Calculated properties

* ordered Hf0.5Ti0.5Ge in Pmma, orthorhombic: GGA-PBE density of states within about 0.4 eV of the Fermi level 0.552 states/eV per atom
* B4GeLi in Pmmm, orthorhombic: AM05 density of states within about 0.4 eV of the Fermi level 0.264 states/eV per atom
* PtSSe3Sn in P3m1, trigonal, substitutional chlorine impurity at the selenium site (site 1 of 3), 1-in-12 replacement: r2SCAN+rVV10 (remark: doubtful) density of states within about 0.4 eV of the Fermi level 0.200 states/eV per atom
* AlAsGaN in R3m, rhombohedral, substitutional lead impurity at the gallium site, 1-in-7 replacement: GGA-PBEsol density of states within about 0.4 eV of the Fermi level 0.229 states/eV per atom
* ordered Ta0.5Nb0.5VP2 in Cm, monoclinic: GGA-PBEsol density of states within about 0.4 eV of the Fermi level 0.324 states/eV per atom, energy of mixing from TaNb3P4 and TaV3P4 in the Cm structure 23.09 meV/atom
* C3Hf2NZr2 in R-3m, rhombohedral, neutral interstitial oxygen atom, 32-atom supercell: r²SCAN density of states within about 0.4 eV of the Fermi level 0.168 states/eV per atom
* AlCTi2 MAX phase in P63/mmc, hexagonal, substitutional zirconium impurity at the titanium site, 1-in-16 replacement: GGA-PBE density of states within about 0.4 eV of the Fermi level 0.392 states/eV per atom
* MoNbS4 in P-6m2, hexagonal, substitutional chlorine impurity at the sulfur site (next to 3 Nb), 1-in-16 replacement: GGA-PBE density of states within about 0.4 eV of the Fermi level 0.280 states/eV per atom
* CoMnMo8Ni4Pt2 in I4/mmm, tetragonal: GGA-PBEsol density of states within about 0.4 eV of the Fermi level 0.790 states/eV per atom, spin polarisation near the Fermi level 4.40 %, shear modulus (Hill average) 127.0 GPa, Young's modulus (Hill average) 330.3 GPa, largest spin moment on one atom 0.993 μB, energy of mixing from Mo4CoPtNi2 and Mo4MnPtNi2 in the P4/mmm structure -2.554 meV/atom
* fcc Ir in Fm-3m: PW91 density of states within about 0.4 eV of the Fermi level 1.008 states/eV per atom, shear modulus (Hill average) 205.7 GPa, Young's modulus (Hill average) 513.3 GPa, elastic constant C11 546.5 GPa, elastic constant C12 235.4 GPa, elastic constant C44 248.0 GPa [observed: shear modulus = 209.86 GPa, Young's modulus = 530 GPa (fcc, approximate), C11 = 580 GPa (single crystal, 300 K), C12 = 242 GPa (fcc, 298 K), C44 = 256 GPa (fcc, 298 K)]
* AlCo in P-3m1, trigonal, substitutional tin impurity at the aluminum site (next to 9 Al and 3 Co), 8.33% Sn substitution: GGA-PBEsol density of states within about 0.4 eV of the Fermi level 0.868 states/eV per atom, spin polarisation near the Fermi level -49.03 %, net spin moment of the cell 16.82 μB, largest spin moment on one atom 1.774 μB
* HfReTa in Imma, orthorhombic: GGA-PBEsol density of states within about 0.4 eV of the Fermi level 0.490 states/eV per atom